Computed values

Fe6Cu3PdIr2 [P4/mmm] by BLYP → density of states within about 0.4 eV of the Fermi level 0.936 states/eV per atom, spin polarisation near the Fermi level -25.35 %, largest spin moment on one atom 2.752 μB